First-principles data

At the RPBE level, tetragonal Ag2NaPS4 [I-42m] (remark: doubtful: it includes the strain energy of another functional's geometry) shows an E_f of -0.33 eV atom⁻¹.

According to Tersoff (force field), orthorhombic ordered Ge0.375Si0.625 [Amm2] (-1.6% axial strain in the [010] direction) has a volume of 20.8 Å^3/atom.

According to DFT (r2SCAN), HfW2N3 [P2/m] (at 10 GPa) has a density of states within about 0.4 eV of the Fermi energy of 0.507 states/eV per atom.

At the DFT-PBEsol level, rhombohedral ordered Sn0.2Si0.8C [R3m] (-2.4% axial strain in the [1-100] direction) shows an energy relative to the unstrained structure of 8.170 meV/atom and a σ (uniaxial, tension positive) of -9.512 GPa.

At the DFT-PBEsol level, trigonal ordered Ba0.5Ca0.5Sb2O6 [P-31m] (-1.6% biaxial strain parallel to (0001)) shows a computed energy band gap of 3.19 eV.

According to PET-OMat-S (machine-learned potential), cubic AgNNi3 [Pm-3m] has a K_0 of 186 GPa.

According to PBE+D3(BJ), trigonal ordered SnSSe0.5Te0.5 [P3m1] (-1% biaxial strain parallel to (0001)) has a unit cell dimension a of 3.761 Å, a unit-cell parameter c of 12.16 Å, a ρ of 5.665 g/cm^3, a mean nearest-neighbour (NN) spacing of 2.682 Å, a shortest center-to-vertex distance in the S coordination polyhedron of 2.609 Å and a first-shell S bond distance (max.) of 2.613 Å.

At the DFT (LDA) level, elpasolite AgBiCl6Cs2 (ε_biax = -3.6% in the (111) plane, all other strains zero) shows an effective mass of electrons of 0.36 m_e.